First-principles data

NiAs-type AlAs (space group P63/mmc), Bi substituting for Al, 1 in 18 by revTPSS (remark: doubtful) => DOS within ~0.4 eV of E_F 0.218 states/eV per atom